A palladium-on-indium substitution in In₂Si₂O₇ (space group C2/m, no. 12) (1 of 6 replaced) was studied in r²SCAN, where its lattice constant a equals 6.665 Å, its lattice constant b equals 8.598 Å, its lattice constant c equals 4.696 Å, its mean distance from the doped site to its 6 nearest neighbours equals 2.134 Å and its change in volume per atom equals -0.721 %. Within GGA-PBEsol, Pu2Ni2Sn (space group P4/mbm) (remark: not the ground state) is found to have a lattice constant a of 7.018 Å and a lattice constant c of 3.814 Å. Within r²SCAN, Hg substituting for Cd in CdPdPt2O6 (space group Cmmm) (1 in 4) is found to have a lattice constant a of 7.233 Å, a lattice constant b of 10.26 Å, a lattice constant c of 3.162 Å, a mean distance from the doped site to its 8 nearest neighbours of 2.446 Å and a change in volume per atom of 0.455 %. TaSnSe₄ (space group C2/m, no. 12) was studied in r2SCAN+D3(BJ), where its lattice constant a equals 13.82 Å, its lattice constant b equals 3.666 Å, its lattice constant c equals 6.740 Å, its density equals 6.828 g/cm³, its mean distance to the nearest neighbour equals 2.613 Å and its β of the conventional cell equals 118.7 °. Within r²SCAN, a chlorine-on-sulfur substitution (next to 4 Zn) in ordered Mg₀.₄Zn₀.₆S₀.₈Se₀.₂ (space group I-4m2, no. 119) (1 of 12 replaced) is found to have a lattice constant a of 3.952 Å, a lattice constant c of 28.01 Å, a mean distance from the doped site to its 4 nearest neighbours of 2.610 Å and a change in volume per atom of 2.242 %. Ga substituting for Al in BaPd2Al (space group R-3m) (1 in 8) was studied in r²SCAN, where its lattice constant a equals 4.392 Å, its lattice constant c equals 17.07 Å, its mean distance from the doped site to its 6 nearest neighbours equals 2.596 Å and its change in volume per atom equals -0.054 %. BaSiSe3 (space group C2/m) was studied in r²SCAN, where its lattice constant a equals 11.44 Å, its lattice constant b equals 9.455 Å and its lattice constant c equals 5.402 Å. A nitrogen-on-oxygen substitution in Na₂H₄AlO₄Cl (space group P4/nmm, no. 129) (1 of 16 replaced) was studied in GGA-PBEsol, where its lattice constant a equals 7.555 Å, its lattice constant c equals 4.993 Å, its mean distance from the doped site to its nearest neighbour equals 1.041 Å and its change in volume per atom equals 0.843 %. Co substituting for Cu in YCuBC (space group P4/nmm) (1 in 8) was studied in r²SCAN, where its lattice constant a equals 3.576 Å, its lattice constant c equals 7.837 Å, its mean distance from the doped site to its 4 nearest neighbours equals 2.063 Å and its change in volume per atom equals -0.537 %. Within r²SCAN, AlZrSe (space group P4/nmm, no. 129) is found to have a lattice constant a of 4.479 Å, a lattice constant c of 6.189 Å, a density of 5.274 g/cm³, a mean distance to the nearest neighbour of 2.603 Å and a mean distance from Se to its 9 nearest neighbours of 2.969 Å. Within r²SCAN, an oxygen-on-nitrogen substitution in BaCo₂N₂ (space group I4/mcm, no. 140) (1 of 12 replaced) is found to have a lattice constant a of 6.038 Å, a lattice constant c of 8.982 Å, a mean distance from the doped site to its 3 nearest neighbours of 1.837 Å and a change in volume per atom of 0.038 %. Within r²SCAN, a nitrogen-on-oxygen substitution in Fr₃OI (space group P6₃/mmc, no. 194) (1 of 6 replaced) is found to have a lattice constant a of 8.331 Å, a lattice constant c of 7.315 Å, a mean distance from the doped site to its 6 nearest neighbours of 2.989 Å and a change in volume per atom of 0.692 %. A zinc-on-copper substitution in HfCuSn (space group P31m, no. 157) (1 of 9 replaced) was studied in r²SCAN, where its lattice constant a equals 6.466 Å, its lattice constant c equals 4.597 Å, its mean distance from the doped site to its 8 nearest neighbours equals 2.739 Å and its change in volume per atom equals 0.555 %. Within r²SCAN, TaMoAs₄ (space group Cm, no. 8) is found to have a lattice constant a of 9.219 Å, a lattice constant b of 3.383 Å and a lattice constant c of 7.753 Å. Within GGA-PBEsol, CoNi (space group P-6m2) is found to have a lattice constant a of 2.453 Å and a lattice constant c of 3.990 Å. ScHfIrCo (space group F-43m, no. 216) was studied in r²SCAN, where its lattice constant a equals 6.417 Å.